DFT results

formula & symmetry & theory & transverse wave speed c$_T$ in a polycrystalline solid [km s⁻¹] & Debye temperature (elastic) [K] \\
\hline
Zn$_3$PCl$_3$ & Pm & DFT-PBEsol & 2.037 & 235.6 \\
Cd$_2$ZnSeTe$_2$ & Cm & DFT-PBEsol & 1.736 & 187.0 \\